Formula & Space group & System & Theory & Remark & Result & experiment \\
\hline
Cd3Hg2S5 & R3m & -2% uniaxial strain along [0001] & DFT-r2SCAN & - & calculated minimum direct band gap 0.568 eV & - \\
ZnZrO3 & R-3 & - & DFT-HSE06 & - & calculated minimum direct band gap 5.698 eV & - \\
SnGe3O6 & R3 & at 1 GPa & r²SCAN+rVV10 & - & calculated minimum direct band gap 3.654 eV & - \\
rhombohedral Al$_5$N$_2$P$_3$ & R3m, #160 & - & GW (G₀W₀@r²SCAN) & - & calculated minimum direct band gap 1.179 eV & - \\
trigonal Al$_3$As$_2$GaSb$_2$ & P3m1, #156 & - & DFT-HSE06 & - & calculated minimum direct band gap 0.424 eV; hole effective mass (harmonic mean over directions) 0.203 m_0 & - \\
tetragonal Al$_4$C$_2$SSe & I$\bar{4}$, #82 & +3.6% shear strain between [100] and [001] & evGW0@r²SCAN & - & calculated minimum direct band gap 2.480 eV & - \\
rhombohedral Ga$_7$N$_3$Sb$_4$ & R3, #146 & - & v2-sregTM & doubtful: the gap is so narrow that the bands may be crossed or inverted & calculated minimum direct band gap 0.335 eV & - \\
trigonal AlN$_2$Sc & P3m1, #156 & - & PBE0 & - & calculated minimum direct band gap 5.187 eV & - \\
IBr & P21/c & at 2 GPa & DD-r²SCANH & - & calculated minimum direct band gap 1.962 eV & - \\
rhombohedral AlInN$_5$Sc$_3$ & R3m, #160 & - & B1WC & - & calculated minimum direct band gap 2.817 eV & - \\
orthorhombic iron diselenide & - & +1% biaxial strain in the (010) plane & r²SCANh & - & calculated minimum direct band gap 2.026 eV & - \\
hexagonal GeLiN & P6$_3$mc, #186 & - & DFT-PBEsol & - & calculated minimum direct band gap 2.415 eV & - \\
t-zirconia & - & - & evGW0@PBEsol & - & calculated minimum direct band gap 6.083 eV & ZrO2 (tetragonal, P42/nmc): smallest direct gap 5.87 eV (film, nanostructure, 5 nm layers in Al2O3 nanolaminate, Al2O3 absorption subtracted, optical transmission and reflection) \\
orthorhombic ZrGeO$_4$ (zirconium germanate) & Cmmm, #65 & - & DD-r²SCANH & - & calculated minimum direct band gap 3.846 eV & - \\
rhombohedral Al$_2$BiIn$_3$P$_4$ & R3m, #160 & - & EV93 & doubtful: the gap is so narrow that the bands may be crossed or inverted & calculated minimum direct band gap 0.081 eV & - \\
HgZn2S3 & C2 & - & r²SCANh & - & calculated minimum direct band gap 2.602 eV & - \\
TeS2 & R-3m & - & M08-HX & - & calculated minimum direct band gap 2.941 eV & - \\
rhombohedral BaCaS$_2$ & R$\bar{3}$m, #166 & - & PBEsol+D3 & - & calculated minimum direct band gap 2.375 eV & - \\
InAl3Sb4 & P3m1 & - & PBE0 & - & calculated minimum direct band gap 1.858 eV & - \\
Li2SnSSe2 & Imm2 & - & DFT-HSE06 & - & calculated minimum direct band gap 1.837 eV & - \\
rhombohedral Al$_2$N$_5$Sc$_3$ & R$\bar{3}$m, #166 & +3% biaxial strain in the (0001) plane & evGW0@r²SCAN & - & calculated minimum direct band gap 3.153 eV & - \\
triclinic Ag$_4$O$_3$S$_3$ & P1, #1 & -1% biaxial strain in the (100) plane & r²SCANh & doubtful & calculated minimum direct band gap 0.876 eV & - \\
tetragonal LiNaRb$_2$Se$_2$ & P$\bar{4}$m2, #115 & on the lattice of Rb2NaLiS2 & GW (G₀W₀@HSE06) & - & calculated minimum direct band gap 4.764 eV & - \\
trigonal Hf$_3$PtS$_3$Se$_5$ & P3m1, #156 & +1% biaxial strain in the (0001) plane & DFT (LDA) & - & calculated minimum direct band gap 0.904 eV & - \\